formula	symmetry	case	method	remark	result
orthorhombic LaAlO3	Imma, #74	-	PBE+D3	-	direction-averaged hole mass m_h (harmonic mean) 1.580 m₀
hexagonal ordered In0.5Ga0.5S0.5Se0.5	P-6m2, #187	-	PBE+D3(BJ)	-	direction-averaged hole mass m_h (harmonic mean) 0.382 m₀; isotropic shear modulus μ (Hill approximation) 16.10 GPa; Hill Young's modulus E_H 40.87 GPa; elastic stiffness constant C11 79.40 GPa; elastic stiffness constant C12 24.89 GPa
SrCeO3	P3m1	-	PBE	-	direction-averaged hole mass m_h (harmonic mean) 3.110 m₀
rhombohedral Li2TaAsO6	R3, #146	-	PBE	-	direction-averaged hole mass m_h (harmonic mean) 2.372 m₀; isotropic shear modulus μ (Hill approximation) 112.5 GPa; Hill Young's modulus E_H 270.1 GPa; elastic stiffness constant C11 283.1 GPa; elastic stiffness constant C12 50.39 GPa
monoclinic Rb2GeSe3	C2/m, #12	-0.8% [001] uniaxial strain	PBEsol	-	direction-averaged hole mass m_h (harmonic mean) 1.452 m₀; strain-induced change in total energy 0.251 meV atom⁻¹; σ (uniaxial, tension positive) -0.166 GPa
double perovskite Ca2TiSiO6	-	(001) biaxial strain, ε = +3%	PBEsol	doubtful	direction-averaged hole mass m_h (harmonic mean) 1.084 m₀
Lu2Ge2O5	P-3m1	-	PBE	doubtful	direction-averaged hole mass m_h (harmonic mean) 1.699 m₀
orthorhombic TiSnO4	Pnc2, #30	-2.4% [010] uniaxial strain	PBEsol	-	direction-averaged hole mass m_h (harmonic mean) 1.575 m₀; strain-induced change in total energy 2.981 meV atom⁻¹; σ (uniaxial, tension positive) -3.398 GPa
orthorhombic KAlHf2O6	Amm2, #38	-	PBE	-	direction-averaged hole mass m_h (harmonic mean) 1.984 m₀
LiScAlNbO6	Pm	-	vdW-DF-cx	doubtful	direction-averaged hole mass m_h (harmonic mean) 3.917 m₀
monoclinic Mg5ZnS6	C2/m, #12	uniaxially strained by +2% along [100], zero transverse strain	PBEsol	-	direction-averaged hole mass m_h (harmonic mean) 0.698 m₀; strain-induced change in total energy 3.048 meV atom⁻¹; σ (uniaxial, tension positive) 2.942 GPa
orthorhombic Ca2TiSnO6	Amm2, #38	-	PBEsol	doubtful	direction-averaged hole mass m_h (harmonic mean) 1.478 m₀